| compound | space group | case | method | remark | result |
|---|---|---|---|---|---|
| HfN (hafnium nitride) | #225 | interstitial bromine atom (Br_i), Br_N plus the kicked-out N atom, p_HBr = p_H2 = 1 bar, competing compounds not considered | RPBE on rescaled r2SCAN geometries | not checked against measurements; the small cell strains the interstitial, raising its energy | common logarithm of the equilibrium Br-to-host atom ratio in solid solution at 100 °C -146.1; common logarithm of the equilibrium Br-to-host atom ratio in solid solution at 400 °C -83.2; common logarithm of the equilibrium Br-to-host atom ratio in solid solution at 800 °C -54.0 |
| aqueous Sn-O scission with H3PO4 as the etching species (Sn(OH)3-OSn(OH)3 cluster for SnO2) | - | explicit solvation +1 H₂O, etchant 1 mol·L⁻¹, initial binding of the incoming group at the metal | PBE0-D3(BJ)/SMD//B3LYP-D4 | this method missed its lab check; the change with temperature is unreliable; rough, as its top isn't a saddle; the metal has fewer neighbors than in many solids, so may react far more easily than its film; the metal may hold too few waters; ωB97M-V's barriers on metals are below measured ones; forms with a further bridge, which can be much lower, were left out | log10 of the pseudo-first-order Eyring rate constant per bond in s⁻¹ at 80 °C and 1 mol/L etchant 7.2; log10 of the pseudo-first-order Eyring rate constant per bond in s⁻¹ at 160 °C and 1 mol/L etchant 8.2 |
| alpha-quartz SiO2 | - | boron–nitrogen complex (B_Si–N_O), lowest-energy configuration for each charge state | DD-r2SCAN | the supercell may bias an open shell's anisotropy; not checked against measurements | biaxial strain coefficient of the formation energy ((001) plane, tensile strain positive) in charge state +1, Fermi energy at the valence-band maximum 202 meV/%; minimum ∂E_form/∂ε over orientations, uniaxial tension along [100] with lateral relaxation, charge state +1, Fermi level at Ev 29 meV/%; max. dE_f/dε over orientations (uniaxial stress ∥ [100], tensile ε > 0, q = +1, EF = E_VBM) 196 meV/% |
| regular O atom (as a self-trapping site) near the interface of amorphous HfO2 on amorphous InGaZn4O7 | - | 3.7 Å from interface 1 in a-HfO2, coordinated by 2 Hf | HSE06 hybrid DFT | one site in one model; this method missed its lab check; includes rebonding | ΔQ = (Σ mi ΔR_i²)^½ between charge states +2 and 0 11.5 amu^½ Å |
| O interstitial near the polar-face interfaces of SiO2 on 4H-SiC, model 3 | - | 5.6 Å into the 4H-SiC from interface 1, the Si face, (0001), of 4H-SiC against SiO2, bonded to 1 C + 2 Si at charge +2, bonded to 4 Si at charge -2, Fermi level at the VBM of 4H-SiC, against O2 molecules | r2SCAN meta-GGA | one site in one model; its depth differs with its charge; not checked against measurements | E_form(q = +2) 1.41 eV; E_form(q = +1) 0.92 eV; E_form(q = -2) 5.31 eV |
| H loss from SiH3N(CH3)2* to give SiH2N(CH3)2* and H* on the Si-terminated (10-12) facet of TaSi2 already carrying 11.8 Si adatoms per nm² | - | slab cell with a surface area of 1.53 nm² | RPBE//rev-vdW-DF2 | the saddle has no imaginary mode on a rigid slab | intrinsic activation energy of the surface step, from the adsorbed reactant 0.81 eV; ETS relative to the gas-phase reactant 0.71 eV |
| reconstruction of clean monoclinic HfO2(001) in which 2 F were then put in place of O at 8.5 per nm² | - | recoil ejection of HfF5 from the surface, HfF5 with its bridging ligands kicked collectively along the outward normal, 1 Hf–O + 1 Hf–F + 5 F–Hf bonds to the surface, Hf depth 1.57 Å below the top atom, cell area 1.06 nm², 0 K | r2SCAN meta-GGA | - | hafnium–oxygen bond length to the surface before the kick 2.23 Å; hafnium–fluorine bond length to the surface before the kick 2.08 Å; mean F–Hf anchoring bond length, pre-kick 2.17 Å; pre-kick mean Hf-F bond length in the group 2.07 Å; net Bader (AIM) charge on the group in the pre-recoil state -0.79 e; Bader effective charge of the struck hafnium atom before momentum transfer 2.79 e |
| zinc-blende GaP | - | substitutional tantalum impurity at the gallium site (Ta_Ga), charge state 0, S = 1, approximately Td symmetry | HSE06 hybrid DFT | - | net unpaired spin on all gallium atoms combined 0.31 electrons; net unpaired spin on all phosphorus atoms combined 0.31 electrons; net unpaired spin on all tantalum atoms combined 1.38 electrons |
| SiH3(NMe2) adsorbed on bare tetragonal SrTiO3(001), TiO2-ended | - | molecular adsorption, coverage 0.83 nm⁻² | HSE06-D3//r2SCAN+rVV10 | not checked against measurements; the real surface's reconstruction is left out | adsorption energy (negative if bound) -2.61 eV |
| pristine GaAs(001) c(4×4)β | - | reaction AsH2C(CH3)3(g) → AsHC(CH3)3* + H* (dissociative adsorption) at the two atoms of one dimer (bare As and bare As), central dimer of the block, 1.28 nm² surface cell | r2SCAN+rVV10 | not checked against measurements; other bonds change too | E_rxn (product vs. separated reactants) 0.40 eV |
| C | Fd-3m | S on C's site next to interstitial H, in its lowest form at each charge | HSE06 hybrid DFT | - | lowest principal value of the force dipole tensor at defect charge q = 0 (positive when it dilates the crystal) 16.4 eV; middle principal value of the elastic dipole tensor Pij at q = 0 (positive = expands the crystal) 24.6 eV; highest principal component of the elastic dipole tensor, P_max (charge state 0, positive for expansion of the host) 49.8 eV |
| N on O's site near the interface of Al2O3 on GaN(0001) | - | 1.1 Å into the amorphous Al2O3 from interface 1, the Ga face, (0001), of GaN against Al2O3, at a site bonded to 2 Al + 1 Ga | HSE06 hybrid DFT | one site in one model; this method missed its lab check | A_iso(14N) of the atom with the highest spin population, q = +3 27.0 MHz |
| amorphous In-Ga oxide (In:Ga = 1:1) | - | O atom (neighbours In at 2.04 Å (which has 5 O), In at 2.07 Å (5 O), In at 2.10 Å (5 O); 2.58 Å from the defect) at an O vacancy (charge +2; the missing O was bonded to 3 In and 1 Ga; nearest metals In at 2.4 Å, In at 2.5 Å, Ga at 2.7 Å, In at 2.7 Å and Ga at 3.2 Å) | r2SCAN ΔSCF | not checked against measurements; a learned potential made the glass; the structure isn't a minimum in HSE06; without the cell's charged background, about 0.2 eV higher per unit of positive charge | O 1s chemical shift in binding energy, referenced to the average of all O sites in the defect-free film -0.17 eV |
| TiTaN2 (titanium tantalum nitride) | #141 | substitutional silver impurity at the tantalum site (Ag_Ta), alloy with an ordered atomic arrangement | PBEsol on r2SCAN geometries | not checked against measurements | Ag impurity formation energy, referenced to bulk Ag and bulk Ta 4.82 eV |
| Ni(NO) on a NiSi(010) surface terminated by both Ni and Si atoms (indexed with b < a < c) | - | - | rev-vdW-DF2 | - | q_ads (Bader) -1.88 e; adsorption-induced work function shift Δφ for a surface area of 1.16 nm² per adsorbate 0.33 eV; highest-frequency harmonic mode of the adsorbate 752 cm⁻¹ |
| H-covered Ge(100)-(2×1) at 1 ML (one H per dimer atom) | - | reaction Ge-H* + InMe3 → Ge-Me* + InHMe2 (ligand's swap with surface hydrogen), in-plane supercell area 1.28 nm² | r2SCAN+rVV10 | - | d(Ge–C) at the TS (bond formed) 2.57 Å; d(In–H) at the TS (bond formed) 1.90 Å; TS bond length of the Ge–H bond that is cleaved 1.76 Å; TS bond length of the In–C bond that is cleaved 2.37 Å; νi(TS), lower bound 174 cm⁻¹ |